HSE06@PBE run on NaTlGeF6 in F-43m finished: calculated band gap = 6.51 eV
HSE06@PBE run on HfGeSi2O8 in P2 finished: calculated band gap = 5.60 eV
MS2 run on MnCl2 in P-3m1 (remark: not the ground state) finished: calculated band gap = 2.55 eV
HSE06@PBE run on LaYAl2O6 in I-42m finished: calculated band gap = 5.47 eV
DFT (PBE) run on ordered Mo0.5W0.5Se2, 2D sheet finished: calculated band gap = 1.45 eV
PBE+D4 run on Rb6AuCuO2 in P-6m2 finished: calculated band gap = 1.02 eV
DFT (PBEsol) run on CSi2O6 in C2 finished: calculated band gap = 6.01 eV
HSE06@PBE run on matlockite-type BaFCl in P4/nmm finished: calculated band gap = 6.87 eV